Calculations on the reaction Sn* + F* + Ga(NMe2)3(g) → Sn(NMe2)* + GaF(NMe2)2(g) at a top Sn atom (originally bonded to 5 O and 1 F) on fluorinated rutile SnO2(110), with 9.3 F per nm² (1.29 nm² cell) with r2SCAN+rVV10 (remark: not checked against measurements; a ligand is more a radical than an anion; electrons also move or pair; its electronic state is in doubt; sensitive to the slab's thickness) yield an energy change on ligand uptake of -0.88 eV. Calculations on cleavage of B-O in BF₂-OSi(OH)₃ (cluster model for borosilicate glass) by HF alongside HCl, in water (1 M pre-complexed etchant, +3 explicit H2O, associative route) with r2SCAN-D4/SMD//B3LYP-D4 (remark: this method missed its lab check) yield a relative Gibbs energy of the pre-reactive complex (25 °C, separated reactants as zero) of 14.1 kJ/mol, a relative free energy ΔG of the adduct IM1 at 25 °C (separated reactants taken as zero) of -34.6 kJ/mol, a Gibbs free energy of the second intermediate (adduct) relative to the separated reactants at 25 °C of -25.7 kJ/mol and a G(product complex) − G(separated reactants) at 25 °C of -31.1 kJ/mol. With HSE06 on r2SCAN+rVV10 geometries, we obtain for monolayer α-In₂Se₃-type In₂Se₂Te whose planes run Se, In, Se, In, Te from the bottom (relative to the polar form with its fourfold metal at the bottom, AbCaB form (both metals sixfold, middle anion centred), on the polar lattice) (remark: not checked against measurements) a relative energy with respect to the polar structure of 320.85 meV per 5-atom cell. With HSE06, we obtain for the Ge dangling bond backed by Ge_2O, with added SH, in the interface region of Al₂O₃ on a Ge(001) substrate (interface 1 (Al₂O₃ on the upper Ge(001) face), 0.8 Å into the Ge) (remark: one site in one model) a total spin magnetic moment (q = 0) of 0.00 Bohr magnetons. Calculations on F/Ru(101̄0) with 1.1 F atoms nm⁻² adsorbed on the originally clean surface (in-plane supercell area: 0.92 nm2) with r2SCAN+rVV10 (remark: r2SCAN+rVV10's magnetism here may be an artefact) yield a number of broken back bonds per cell of 0. With PBEsol, we obtain for the band of the bend of CH bonded to two C (mixed with the bend of CH bonded to two C and Cu; bend of NH bonded to C and two Cu; the 2nd highest in wavenumber of 8 such; one mode per cell) at the reacting site after the step aniline → NHPh* + H* (aniline dissociates at a bond to H) on uncovered (111) face of copper (slab model with a cell area of 0.9 nm²) (remark: not checked against measurements; the product may have lower forms) an integrated IR absorption intensity per cell, polarised along the surface normal of 1.2 km/mol. With PBEsol ΔSCF on r2SCAN geometries, we obtain for a Ca–Ta defect pair (Ca_Hf–Ta_Hf) in monoclinic hafnium dioxide (charge -1, atom: Ta with 7 O at 1.90 to 2.24 Å, part of the defect) (remark: such values missed their lab check, which had only other elements; the frozen core may make Ta's shifts 10 to 20% too large) a Ta 4f core-level binding energy shift relative to substitutional Ta on the Hf site in charge state +1 of -0.58 eV. Calculations on a suspended (100)-oriented film, 0.2 nm in thickness, of triniobium aluminide (Pm3̄n, No. 223) (1 atomic layer, both faces Al/Nb-terminated, T = 300 K, current along the more conductive in-plane <100> axis) with r2SCAN (remark: not checked against measurements; magnetic here, unlike the bulk, perhaps spuriously; functionals differ widely on its moments; another spin state competes) yield a ballistic conductance per unit width for a Fermi level shift of -0.2 eV of 2.29 G₀/nm, a ballistic conductance per unit width for a Fermi level shift of -0.1 eV of 2.50 G₀/nm, a ballistic conductance per unit width for a Fermi level shift of +0.1 eV of 2.89 G₀/nm and a ballistic conductance per unit width for a Fermi level shift of +0.2 eV of 3.04 G₀/nm. Calculations on a surface Cl atom (bonded to Si, and to Al of the adsorbate; 0.2 Å below the adsorbate-free surface's top heavy atom) beside intact adsorbed AlHMe2 on Si(100)-(2×1) with two Cl atoms per dimer, one at each end (coverage = 0.85/nm2) with r2SCAN ΔSCF on r2SCAN+rVV10 geometries (remark: its lab check passed, but had no case like this; at best metastable, as a reacted form is lower) yield a BE(Cl 2p3/2) relative to E_vac of the surface prior to adsorption (single-line experimental calibration) of 205.12 eV. Calculations on an O atom (bonded to 3 In and 1 Ga; to 2 In and 1 Ga without the defect; 3.97 Å from the defect) at interstitial H (charge -1; as H on metal; nearest metals In at 1.8 Å, Ga at 2.1 Å, In at 2.7 Å, In at 2.9 Å and In at 3.3 Å) in amorphous In-Ga oxide (In:Ga = 3:1) with r2SCAN (remark: such values missed their lab check; a learned potential made the glass; usually not the lowest form at this charge) yield a ¹⁷O quadrupole coupling constant (C_Q) of 3.44 MHz and an electric-field-gradient (EFG) asymmetry η of 0.60. With r2SCAN-D4/SMD//B3LYP-D4, we obtain for the breaking of the Ge-O bond in a cluster model of SiGe oxide, Ge(OH)₃-OSiH₃, on reaction with H₃PO₄ in the aqueous phase (microsolvated with 1 extra H2O, 1 mol·L⁻¹ etchant, associative (via adduct)) (remark: this method missed its lab check) a G(product complex) − G(separated reactants) at 25 °C of 10.9 kJ/mol. With rev-vdW-DF2, we obtain for the dissociation of adsorbed TaBr₅ into adsorbed TaBr₄ and Br on the H-covered, Al-terminated Al₃Ta(110) surface (17.2 H nm⁻²) (periodic surface cell of 1.4 square nanometres) (remark: the saddle has no imaginary mode on a rigid slab; the surface itself rearranges; the layer rearranges into a higher form than its reference, and a lower one may exist; the search may have missed a lower arrangement of the layer; may include a further rebuilding of the surface; the saddle is mainly another motion than the bond's breaking) a transition-state Ta–Br bond length for the bond being broken of 2.83 Å, a net Bader charge of the adsorbate at the transition state of -0.38 e and a zero-point vibrational energy correction to the forward reaction barrier of 0.00 eV. With DD-RSH-CAM, we obtain for interstitial B (Bᵢ) in α-niobium(IV) oxide (remark: this charge state isn't settled) a shortest B–O bond length, q = +7 of 1.49 Å, a shortest B–O bond length, q = +5 of 1.46 Å, a shortest B–O bond length, q = +3 of 1.47 Å and a shortest B–O bond length, q = +2 of 1.46 Å. With DD-PBE0 on HSE06 geometries, we obtain for an Al–Fe defect pair (Al_Ga–Fe_Ga) in beta-gallia (charge 0, spin 5/2, on the Ga site with 6 O at a mean 2.00 Å and the Ga site with 6 O at a mean 2.00 Å, about C1 symmetry, nucleus: Al with 6 O at 1.89 to 2.00 Å, part of the defect, 3.03 Å from the atom with the most spin) (remark: the isotropic part lacks core polarization) an a_iso(²⁷Al) of 1.08 MHz and a b(²⁷Al) = (A∥ − A_iso)/2 of 0.73 MHz. Calculations on a Zn atom (with a share of the trapped electrons; neighbours O at 1.93, 1.98 and 2.05 Å; nearest metal In at 2.56 Å; 2.19 Å from the defect) at an O vacancy holding one H (charge -1; as H on metal; the missing O was bonded to 2 In, 1 Ga and 1 Zn; nearest metals Ga at 2.1 Å, In at 2.2 Å, Zn at 2.2 Å, In at 2.4 Å and Zn at 3.2 Å) in amorphous InGaZnO_x (In/Ga/Zn molar ratio 1/3/2) with LAK ΔSCF on r2SCAN geometries (remark: not checked against measurements; a learned potential made the glass; it may ionize in a larger cell; metals trap two of the electrons, and in HSE06 such forms are almost never as stable as charge +1; without the cell's charged background, about 0.2 eV higher per unit of positive charge) yield a Zn 2p binding energy relative to the average for zinc in the defect-free film of -0.73 eV. With r2SCAN, we obtain for vacancy-mediated Rh diffusion in tantalum mononitride (P6̄m2, No. 187) (replacing nitrogen, with a nitrogen-site vacancy as its partner) (remark: this method missed its lab check) an activation energy of diffusion at a fixed vacancy concentration of 3.08 eV. Calculations on an O atom (bonded to 3 In and 1 Zn at 1.96 to 2.59 Å) in amorphous In-Zn oxide (In:Zn = 1:2) (defect-free, quenched sample 4) with r2SCAN with semicore states (remark: such values missed their lab check; a learned potential made the glass) yield a ¹⁷O quadrupole coupling constant (C_Q) of 2.38 MHz. Calculations on the aqueous oxidation of the Si-H bond of Si-H at a corner of a ten-atom cage cut from silicon and capped with H, as on a (111) face (a cluster model of silicon) by H2O2 with F⁻ (+3 explicit H2O, [preassociated etchant] = 1 M, stepwise oxidation) with r2SCAN-D4/SMD//B3LYP-D4 (remark: this method missed its lab check) yield a Gibbs free energy of activation ΔG‡ at 25 °C for the greatest climb from the reactants or any previously reached minimum of 82.0 kJ/mol and a decadic logarithm of the Eyring–Polanyi rate per bond in s⁻¹ at 25 °C with the pre-formed etchant complex at 1 mol dm⁻³ of -1.6. Calculations on the adsorbed product of the step N-BCl2* + N2H4 → N-BCl(NHNH2)* + HCl (earlier: BCl3 binds at N-H and loses Cl as HCl) on β-Si₃N₄(0001) surface with 6.0 NH₂ and 6.0 NH groups per nm² (coverage = 0.67/nm2) with r2SCAN on r2SCAN+rVV10 geometries (remark: the product may have lower forms) yield an E_vac(with adsorbate) − E_vac(without adsorbate) of 0.63 eV. With r2SCAN + T-matrix and Boltzmann transport, we obtain for Re on C's site in C (Fd-3m) (charge +1, 2 unpaired electrons, no free-carrier scattering, 1e20 defects/cm³, 300 K, relaxation-time approximation) (remark: this method missed its lab check on dopants that give free carriers; leaves out scattering by the defect's spin or reorientation) a frequency at which the cumulative κL reaches 50% of its total of 13 THz and a phonon mean-free-path threshold below which 50% of heat conduction occurs of 120 nm. Calculations on Te-site-doped ZnTe (F-43m) with 2.8×10²⁰ P atoms per cm³ (1.56% of that sublattice) (periodic neutral dopants, pristine r2SCAN+rVV10 cell) with r2SCAN (remark: not checked against measurements) yield a mean stress-free linear lattice strain of -0.197 %, a linear lattice dilation per unit dopant density of -7.07 Å^3 and a calculated ΔEg from dopant-induced strain only of 0.030 eV. With HSE06, we obtain for a F–N defect pair (F_O–N_O) in corundum (aluminium oxide) (charge -1, spin 1/2, about C1 symmetry, nucleus: Al with 5 O at 1.87 to 2.11 Å, with the most spin) (remark: this charge is never the stable one; the isotropic part lacks core polarization) an a_iso(²⁷Al) of 1621 MHz and a b(²⁷Al) = (A∥ − A_iso)/2 of 34.3 MHz. With rev-vdW-DF2 + harmonic transition-state theory, we obtain for outward S diffusion at the Si-terminated h-MoSi₂(101̄1) surface (S_sub → S_ads at 1.4 atoms nm⁻², minimum-energy sites, subsurface site taken within the first 2.15 Å) (remark: not checked against measurements; a host atom moved far off its site; metastable, as a structure with a displaced host atom lies over 1 eV lower; a lower minimum on the inner side makes the barrier from there higher; the saddle leads to a state with a displaced host atom) a log10 k (k in s⁻¹) at 200 °C of 12.3, a log10 k (k in s⁻¹) at 300 °C of 12.4 and a log10 k (k in s⁻¹) at 400 °C of 12.5. Calculations on an H atom (neighbours Ga at 1.56 Å (which has 3 O), Zn at 2.11 Å (4 O); nearest O at 2.54 and 2.69 Å) at an O vacancy holding one H (charge +1; as H on metal; the missing O was bonded to 2 Ga and 1 Zn; nearest metals Ga at 1.6 Å, Zn at 2.3 Å, Ga at 2.8 Å, Ga at 2.8 Å and Ga at 3.2 Å) in amorphous gallium zinc oxide with an atomic Ga:Zn ratio of 5:1 with r2SCAN (remark: such values missed their lab check, which had only other elements; a learned potential made the glass) yield a NQCC C_Q for ²H of 0.078 MHz and an electric-field-gradient (EFG) asymmetry η of 0.11.